Simulation summary

[Ru(C2H7NO)(OH)(H2O)4]⁺(aq), octahedral, singlet, ligand bound by 1 amine N, protonated at alcohol O; ligand, in any protonation state: ethanolamine | B3LYP-D4/C-PCM with no outer waters | distance from the Ru center to the coordinated amine nitrogen 2.110 Å | Ru–O(hydroxo) bond length 2.095 Å | minimum Ru–O(H2O) bond distance 2.154 Å | max. ruthenium–water bond length r(Ru–O_w) 2.202 Å